DFT results

formula, space group, functional, calculated electronic band gap [eV]
Li7Mg5Ni4Ag2, Cm, DFT (PBEsol), 0.00